DFT results

compound; case; functional; remark; binding energy (positive if bound) relative to 2 free Cl atoms (charge +2 before and after) [eV]; binding energy (positive if bound) relative to 2 free Cl atoms (Fermi level at the VBM of amorphous InGaZnO4) [eV]
an O vacancy with added 2 Cl near the interface of amorphous Al2O3 on amorphous InGaZnO4; 0.6 Å into the amorphous Al2O3 from interface 1; r2SCAN meta-GGA; "one site in one model; a lower structure may be missing; its depth differs with its charge; not checked against measurements"; 1.02; 1.02